First-principles data

lanthanum-doped Hf₀.₂₅Zr₀.₇₅O₂, monoclinic P21/c polymorph, 12.5% cation-site substitution, 3.12% of O sites vacant as compensation, stress-free, Zr₂₁Hf₇La₄O₆₂ SQS supercell, one configuration / r2SCAN+rVV10 (remark: not checked against measurements) / Hill average of the bulk modulus, K_H 169 GPa / G_H 80 GPa
polar o-ZrO₂ co-doped with cation-site Y (3.12%) and anion-site H (1.56%), stress-free, Zr₃₁YO₆₃H SQS supercell, one configuration / r²SCAN (remark: not checked against measurements) / Hill average of the bulk modulus, K_H 203 GPa / G_H 104 GPa